Calculated properties

Calculations on BaGa2SeSTe2 [Ama2, no. 40] with PBEsol+D3(BJ) (remark: doubtful: it includes the strain energy of another functional's geometry) yield an enthalpy of mixing ΔH_mix from the Cccm end members BaGa2Se2Te2 and BaGa2S2Te2 of 0.991 meV atom⁻¹.